monoclinic HfO2 in P21/c, interstitial Ru, charge 0, atom: Ru with 4 O at 2.08 to 2.11 Å and 3 Hf at 2.46 to 2.84 Å, part of the defect by PBEsol ΔSCF on r2SCAN geometries (remark: such values missed their lab check, which had only other elements) → Ru 3d XPS chemical shift vs. Ru on the Hf site (q = -2) -0.59 eV